DFT results

Task: estimate the PBEsol result for K3RbTa4O12 (C2, no. 5).
Answer: average nearest-neighbor distance around Rb (CN = 4) 2.743 Å and average nearest-neighbor distance around K (CN = 4) 2.704 Å